Formula  Space group  System  Functional  Result
Ga3In2PAs4  R3m  -  PET-MAD-S 1.6 (machine-learned potential)  modulus of rigidity (Hill average) 34.20 GPa; VRH-averaged elastic modulus E 86.42 GPa; C11 110.7 GPa; C12 37.99 GPa; C13 31.19 GPa; C33 126.4 GPa
AlBN2  Cm  +0.5% (010) biaxial strain  rev-vdW-DF2  first-shell Al bond distance (max.) 2.135 Å; lattice strain perpendicular to the (010) planes -0.104 %
NaNbOCl4  C2  -  BEEF-vdW  computed direct gap E_g,dir 2.557 eV
intermetallic ZrNiCuAl  F-43m  -0.75% (001) biaxial strain  PBEsol+DMFT  largest persistent d-electron local moment in the paramagnet 0.064 μ_B; largest equal-time local magnetic moment of any d shell 1.006 μ_B; quasiparticle mass enhancement 1.126